Simulation summary

crystal  space group  theory  net spin moment [Bohr magnetons per atom]
Ti3CrRh2  P4/mmm, #123  r²SCAN  0.08
KTiCl3  P1  r2SCAN+U+rVV10  0.00